Formula & Space group & System & Theory & Remark & Result \\
\hline
4H-SiC (P63mc) doped with arsenic to 1.3×10²¹ cm⁻³ (2.78% of the carbon sites) & - & periodic supercell, dopant charge state q = 0, h site next to 4 Si, undoped r2SCAN cell parameters, site point group 3m, SOC not included & LAK on r2SCAN geometries & not checked against measurements; another form is close in energy, and other methods may prefer it & number of free electrons donated by each dopant atom 1 \\
V_O at the 180° (010) domain wall in orthorhombic Pca2_1 HfO$_{2}$ & - & with the tetragonal pattern reversed and the polar layers in register, which is locally Pbca, at +1% biaxial strain across the polar axis, charge +2, defect at (0.25, 0.25, 0.25) of the non-polar parent's cell, 4-fold O site, one defect per 53 Å² of wall, wall moving with oxygen crossing the cation plane & HSE06 on r2SCAN+rVV10 geometries & not checked against measurements & domain-wall motion barrier without the defect, for the same wall area 0.973 eV \\
bare Mo(110) surface & - & reaction Ru(tmm)(CO)3 → C7H5O3Ru* + H* (by C-H scission; Ru(tmm)(CO)3 = tricarbonyl(trimethylenemethane)ruthenium) at a full inhibitor layer of pyridine (bound by pyridine → C5H4N* + ½ H2; 4.6 per nm²), 1.54 nm² supercell & r2SCAN+rVV10 & not checked against measurements & ΔE‡ relative to the separated reactants 1.92 eV; reaction barrier from the adsorbed state 2.43 eV; shift of the transition-state energy by the inhibitor, inhibited less uninhibited surface, each at its best site 7.11 eV; final-state energy with products adsorbed, relative to reactants at infinite separation 0.69 eV \\
AlB2-type niobium diboride & P6/mmm & - & r2SCAN meta-GGA & not checked against measurements & spin-summed Fermi surface area 50.7 Å⁻²; Fermi velocity averaged over the Fermi surface 9.25 ×10⁵ m/s; DOS at E$_{F}$ 0.332 states/(eV atom) \\
reaction Ti(CH3CH(CH2)CH3)(N(CH3)2)2Cl* + H* → Ti(N(CH3)2)2Cl* + CH3CH(CH3)CH3* on Al-terminated Al3Ti(110) & - & - & optB88-vdW//rev-vdW-DF2 & the same calculation in rev-vdW-DF2 missed its lab check & energy barrier measured from the isolated adsorbed reactants 0.39 eV \\
amorphous InGaZnO$_{4}$ with a low mass density of 5.53 g cm⁻³ & - & O atom (bonded to 1 In and 2 Zn; 3.50 Å from the defect) at an O vacancy holding one H (charge -1; as H on metal; the missing O was bonded to 2 In and 1 Ga; nearest metals In at 1.4 Å, In at 2.1 Å, Ga at 2.7 Å, Ga at 3.2 Å and Zn at 3.2 Å) & r2SCAN meta-GGA & such values missed their lab check; a learned potential made the glass; it may ionize in a larger cell; metals trap two of the electrons, and in HSE06 such forms are almost never as stable as charge +1 & nuclear quadrupole coupling constant C_Q of ¹⁷O 4.50 MHz; quadrupole asymmetry parameter η 0.53 \\
aqueous-phase deprotonation step [WO(O$_{2}$)$_{2}$(H$_{2}$O)$_{2}$] → [WO(O$_{2}$)$_{2}$(OH)(H$_{2}$O)]⁻ + H⁺ & - & ligand, in any protonation state: peroxide & LC-ωPBE-D3(BJ)/SMD//B3LYP-D4 with no outer waters and a literature proton hydration energy & the same calculation in ωB97M-V/SMD missed its lab check; the method's mean absolute error on like measurements is 4.1 log units & acidity constant pK_a at 25 °C -2.7 \\
ionizing electron–SnH$_{2}$(C$_{2}$H$_{4}$) collision producing SnH$_{2}$ + C$_{2}$H$_{4}$⁺ + 2e in the gas phase & - & - & B2GP-PLYP-D3(BJ)//ωB97X-D3(BJ) & not checked against measurements & minimum energy thermochemically required for the reaction at 0 K 10.85 eV \\
hcp Ru(10-10) with one adsorbed F atom per cell & - & cut with its top layer 0.78 Å above the next, 92 Å² surface cell & r2SCAN meta-GGA & not checked against measurements & share of surface-reflected electrons that conserve k∥ 0.80; electron band-switching probability on reflection 0.53 \\
gaseous diisopropylamine (HNiPr2) & - & N atom (bonded to H and 2 C), in the isolated-molecule limit & r2SCAN+rVV10 & - & d_N-H 1.02 Å; d_N-C 1.46 Å \\
interstitial H in amorphous Ga-Zn oxide (Ga:Zn = 2:1) & - & 168-atom sample no. 8 & DD-PBE0 & a learned potential made the glass; not checked against measurements & (+1/-1) transition level below the conduction band minimum (most stable site for each charge state, hydride only for charge -1) 0.43 eV; defect level +1/-1 below E$_{C}$ (positive = below the CBM), with each charge state at its minimum-energy site 0.46 eV \\
the reaction WBr5* + SiH3* → WBr4* + SiH3Br* on Si-terminated tetragonal WSi2(112) & - & - & RPBE//rev-vdW-DF2 & further bonds break past the saddle; the top lies below the separated reactants or products & energy barrier measured from the isolated adsorbed reactants 0.34 eV \\
alpha-Si3N4 & P31c & interstitial Pd & r2SCAN meta-GGA & this charge state isn't settled & Pd–N nearest-neighbour bond length for charge +2 2.35 Å \\
CH$_{2}$CHCHO on Rh(111) & - & - & detailed balance with unit sticking on r2SCAN+rVV10//rev-vdW-DF2 & the same calculation in rev-vdW-DF2 missed its lab check on binding energies; the slab's lower magnetic state isn't used & log10(k$_{d}$/s⁻¹) for desorption at 200 °C -7.9; log10(k$_{d}$/s⁻¹) for desorption at 300 °C -3.3; log10(k$_{d}$/s⁻¹) for desorption at 400 °C -0.1 \\
GaSb & F-43m & Se on Sb's site at the antiphase boundary on (110), charge +1, relative to its site in the bulk & HSE06 on r2SCAN geometries (VASP) & not checked against measurements & site energy at 1.2 Å from the fault center with 3 Ga and 1 Sb neighbors 0.326 eV; site energy ΔE for 4-fold Ga coordination, 3.2 Å from the central plane of the planar defect -0.036 eV \\
hexagonal molybdenum disilicide & - & Te substitutional on Si (Te$_{\mathrm{Si}}$) & r2SCAN with HSE06 band edges + a hydrogenic model with r2SCAN's band mass & an unsure finite-size correction; this method missed its lab check & E(+2/+1) - E$_{VBM}$ 0.53 eV; E$_{CBM}$ - E(+2/+1) 0.01 eV; E(+1/0) - E$_{VBM}$ 0.54 eV; E$_{CBM}$ - E(+1/0) 0.00 eV \\
gas-phase dissociation GaF3(thf)⁺ (in loosely held pieces) → GaF3⁺ + THF & - & thf: tetrahydrofuran & ωB97M-V//ωB97X-D3(BJ) & not checked against measurements & dissociation energy (T = 0 K) 4.93 eV \\
BH$_{3}$ adsorbed on TiN(111) terminated by a NH monolayer that continues the N sublattice & - & intact molecule, surface coverage 1.08 nm^-2 & vdW-DF2 & not checked against measurements; an idealized termination; counts from the monomer, though the vapour can be largely dimers; a bond of the surface opens & adsorption energy (negative if bound) -0.69 eV \\
zinc-blende gallium arsenide & F-43m & P substitutional on Ga (P$_{\mathrm{Ga}}$), charge +1, spin 1/2, about C3v symmetry, nucleus: As with 1 P at 2.46 Å and 3 Ga at 2.48 to 2.49 Å, with the most spin, mean of 3 alike & PBEsol on HSE06 geometries & - & ⁷⁵As NQCC 126 MHz; integrated spin magnetization in the atom's Voronoi volume 0.133 electrons \\
neutral complex [B(H$_{2}$PO$_{4}$)(OH)$_{2}$] in water & - & trigonal planar, singlet, ligand bound by 1 phosphoryl O, protonated at phosphoryl O ×2; ligand, in any protonation state: phosphate & B3LYP-D4/C-PCM with no outer waters & - & O-H bond distance (most positive H) 0.975 Å; vibrational ZPE 190.2 kJ mol⁻¹; boron coordination number (CN) 3 \\
substitutional H on an O site in amorphous indium zinc oxide (In/Zn = 5/1) & - & site average & HSE06 (relaxed in HSE06) & a learned potential made the glass; not checked against measurements; only 10 of 21 sites gave a value; in r2SCAN it would probably ionise first at most sites & lowest single-jump barrier, M–H → M′–H, charge +1 1.52 eV \\
c-silicon & - & substitutional Au atom (Au$_{\mathrm{Si}}$), in the q = -1 charge state & HSE06 (partly with r2SCAN force constants) + T-matrix & not checked against measurements; rough, as its electronic state depends on the k-points; the force constants are rough & resonance frequency for phonon scattering 1.8 THz \\
gaseous InCl(OtBu) & - & name: (tert-butoxo)chloroindium & ωB97M-V//ωB97X-D3(BJ) & the ion is at best metastable & ΔE for cation relaxation from the neutral equilibrium structure -1.00 eV \\
electron-impact fragmentation of NiCl$_{2}$(PH$_{3}$) gas into the anion NiCl$_{2}$⁻ and the cation PH$_{3}$⁺ & - & - & PBE0-D3(BJ)//ωB97X-D3(BJ) & not checked against measurements & minimum energy thermochemically required for the reaction at 0 K 7.75 eV \\
gas-phase ion-pair formation e⁻ + RuCpH(CO)2 → RuCpH(CO)⁻ + CO⁺ + e⁻ & - & - & PBE0-D3(BJ)//ωB97X-D3(BJ) & not checked against measurements & minimum energy thermochemically required for the reaction at 0 K 15.14 eV \\
NH$_{2}$NH* → NHNH* + H* on Ir(111) & - & - & harmonic transition-state theory on RPBE//rev-vdW-DF2 & - & log10 of the forward rate constant in s⁻¹ at 200 °C 3.8; log10 of the forward rate constant in s⁻¹ at 300 °C 5.5; log10 of the forward rate constant in s⁻¹ at 400 °C 6.7; log10 of the reverse rate constant in s⁻¹ at 300 °C, per site at unit coverages 4.9 \\
a 5-layer stack of WS2 in AbA CaC BcB CaC AcA stacking & - & sites lettered from the bottom, anions in capitals & rev-vdW-DF2 & not checked against measurements & atom-averaged electrostatic potential of layer 2 minus that of layer 1 (counting from the bottom) 68.9 mV; atom-averaged electrostatic potential of layer 3 minus that of layer 2 (counting from the bottom) 60.9 mV; atom-averaged electrostatic potential of layer 4 minus that of layer 3 (counting from the bottom) -61.0 mV; atom-averaged electrostatic potential of layer 5 minus that of layer 4 (counting from the bottom) -8.8 mV \\
iridium oxide & P4$_{2}$/mnm & vacancy-assisted Cu migration, occupying the Ir lattice site, associated with a missing Ir atom & PBEsol on r2SCAN geometries & not checked against measurements; a structure wasn't relaxed in its final electronic state; activation energies built on it missed their lab check & migration barrier E$_{m}$ (∥ [001]) 4.53 eV; upper bound on the 3D migration barrier 4.64 eV; highest transition-state energy among the impurity hops, referenced to the ground-state impurity–vacancy complex 1.99 eV \\
tetragonal (P42/nmc) ZrO2 with Al on 6.25% of the cation sites, Gd on 6.25% of the cation sites and compensating vacancies on 3.12% of the O sites & - & stress-free, one quasi-random Zr28Al2Gd2O62 cell & HSE06 hybrid DFT & not checked against measurements & pseudocubic short-axis length 5.074 Å; intermediate axis length of the pseudocubic unit cell 5.119 Å; long-axis lattice parameter of the pseudocubic cell 5.137 Å \\
gaseous tBuI⁻ & - & doublet, in loosely held pieces, anion of: tert-butyl iodide & ωB97X-D3(BJ) & - & Hirshfeld charge of the iodine atom -0.87 e; Hirshfeld ρ$_{s}$(I) 0.00 \\
Zn/Ti co-substituted wurtzite Al$_{0.67}$Sc$_{0.33}$N with cation-site fractions of 8.33% Zn and 8.33% Ti & - & 0 GPa, Al$_{24}$Sc$_{16}$Ti$_{4}$Zn$_{4}$N$_{48}$ quasirandom supercell, single configuration & r2SCAN+rVV10 & - & calculated density 3.671 g/cm^3; ω$_{eff}$,⊥ of the polar phonons (⊥ c) 591 cm-1; effective polar phonon frequency along the c axis 443 cm-1 \\
NH$_{3}$ on an otherwise clean Re(0001) surface & - & intact molecule, surface coverage 0.95 nm^-2 & r2SCAN+rVV10 & - & shortest N-Re bond length between adsorbate and surface 2.27 Å; largest Δd(N-H) on adsorption 0.003 Å \\